r2SCAN predicts that Sc3AgAl3Sn2 [P-62m] has a number of 5s electrons per tin atom in filled states of 1.3, a Sn 5s-band center vs. E_F (occupied states) of -8.33 eV, a number of 5p electrons per tin atom in filled states of 3.1 and a Sn 5p-band center vs. E_F (occupied states) of -3.23 eV.
r2SCAN+rVV10 gives CsRb3Np2S6 [C2/m] a number of 5p electrons per cesium atom in filled states of 6.0, a centroid of the occupied Cs 5p PDOS (E_VBM = 0) of -7.70 eV, a number of 4p electrons per rubidium atom in filled states of 6.0, a centroid of the occupied Rb 4p PDOS (E_VBM = 0) of -10.87 eV, a number of 6d electrons per neptunium atom in filled states of 2.3 and a number of 5f electrons per neptunium atom in filled states of 3.9.